Simulation summary

With r2SCAN+D3(BJ), we obtain for rutile-type SiO2 (at 6 GPa) (remark: doubtful: it includes the strain energy of another functional's geometry) an enthalpy relative to the I4/mmm structure of -294.3 meV/atom. Calculations on SrO2 (No. 65) (at 4 GPa) with rSCAN (remark: doubtful: it includes the strain energy of another functional's geometry) yield an enthalpy relative to the I4/mmm structure of 141.4 meV/atom. Calculations on CuAl2 (No. 140) (at 9 GPa) with EAM (force field) yield an enthalpy relative to the I4/mmm structure of 85.66 meV/atom.